Task: estimate the r2SCAN + SOC result for conduction-band electrons in calcium pyrotantalate (C2/m, No. 12).
Answer: Seebeck coefficient at 600 K (doping 1e+18 per cm³) -782 μV/K, Seebeck coefficient at 600 K (doping 1e+19 per cm³) -583 μV/K, Seebeck coefficient at 600 K (doping 1e+20 per cm³) -384 μV/K and Seebeck coefficient at 600 K (doping 1e+21 per cm³) -180 μV/K

Task: estimate the r2SCAN result for LiCa4B3N6 (Im-3m, No. 229).
Answer: mean longitudinal polar phonon 57 meV